According to Golden-rule ionisation rates on PBE orbitals with energies corrected to HSE06, 8e15 cm-3 doped 3C-GaN of thickness 10 µm has a hole impact ionization threshold energy of 4.15 eV.
At the Golden-rule ionisation rates on PBE orbitals with energies corrected to HSE06 level, 5 µm of 3C-AlGaN2, doped to 1.8e16 cm⁻³ shows a hole impact ionization threshold energy of 5.27 eV.
According to Golden-rule ionisation rates on PBE orbitals with energies corrected to HSE06, 40 µm of 4H-GaN, doped to 2e15 cm⁻³ has a hole impact ionization threshold energy of 4.31 eV.